Calculated properties

- Au2ScMg (110) surface (Fm-3m), 9.3 Å film: HSE12s (remark: doubtful: it includes the strain energy of another functional's geometry) surface energy per unit area 1.11 J/m^2